{"formula": "C11H16O3", "sg": "C222_1", "xc": "r2SCAN+rVV10", "C 2p PDOS per atom integrated over occupied states": 2.9, "occupied C 2p band center relative to the valence band maximum [eV]": -3.66, "H 1s PDOS per atom integrated over occupied states": 0.7, "occupied H 1s band center relative to the valence band maximum [eV]": -3.85, "O 2p PDOS per atom integrated over occupied states": 4.5, "occupied O 2p band center relative to the valence band maximum [eV]": -3.27}